DFT results

## GaInY2N4 in P2/m
DFT (PBEsol) results
Y-site bond length averaged over the 6 nearest neighbours: 2.363 angstrom